Simulation summary

a-Zn₂SiO₄, reaction Si-O + H2 → Si-H + H-O of one molecule with one Si-O bond, at one 1.6 Å bond picked as typical, with the attacked Si bonded to 4 O, and the leaving O to 1 Si and 2 Zn at angles of 96° and 149° to the bond, at the transition state | r²SCAN+rVV10 (remark: a learned potential made the glass; other bonds change too; reducing the cations instead may be far more favourable; the attacked bond doesn't fully break) | atoms-in-molecules (AIM) charge on the Si undergoing attack 3.18 e | Bader charge on the leaving O atom -1.42 e | AIM charge on the attacking hydrogen atom from the reactant molecule -0.50 e | net Bader charge on the transferring H 0.45 e
the transition state of the gas-phase abstraction Ga(CH3)3 + O → Ga(CH2)(CH3)2 + OH, triplet path | ωB97X-D3(BJ) | sum of atomic spin populations over the first reactant 1.39
aminated m-HfO₂(001) with 3.8 bridging NH₂/nm² and 3.8 bridging OH/nm², surface Hf atom (bonded to 5 O and N, and to F of the adsorbate; 1.3 Å below the adsorbate-free surface's top heavy atom) beside reacted F2 (split into F (on N) and F (on Hf)), coverage 0.95 per nm² | r²SCAN on r²SCAN+rVV10 geometries (remark: the surface is metastable, as it has a lower form; other products may be lower) | Bader charge on Hf in the ground state 2.62 e | Hf Bader charge (core-hole state, incl. hole charge) 2.77 e
amorphous In-Ga-Zn oxide (In:Ga:Zn = 2:1:2), In atom (with a share of the trapped electrons; neighbours O at 2.11, 2.23, 2.24, 2.25 and 2.41 Å; nearest metal In at 2.93 Å; 1.97 Å from the defect) at an O vacancy (charge 0; the missing O was bonded to 2 In and 1 Ga; nearest metals In at 1.5 Å, In at 2.0 Å, Ga at 2.1 Å, Ga at 3.2 Å and Zn at 3.4 Å) | LAK on r²SCAN geometries (remark: such values missed their lab check, which had only other elements; a learned potential made the glass) | C_Q(¹¹⁵In) 211 MHz | asymmetry parameter η of the electric field gradient tensor 0.49